Formula	System	Method	Remark	Smallest Ta-N spacing around the Ta solute [Å]	Smallest Ta-Si spacing around the Ta solute [Å]	Ta solute charge from Bader analysis [e]	Voronoi volume V<sub>V</sub> of solute Ta [Å³]
Ta-for-Co substitution at the coincidence-site-lattice interface of CoSi<sub>2</sub>(111) (Si-terminated) and TaN(0001) (WC-type, N-terminated)	optimal segregation site, A = 0.86 nm² per solute, coincidence lattice of 7:12 surface meshes, azimuthal rotation 10.9°, TaN strained by -2.2% and -2.2%	DFT (r2SCAN)	an idealized interface, with no sites tried inside the TaN; a lower structure may exist; the clean interface may be only metastable	2.00	2.50	1.56	12.1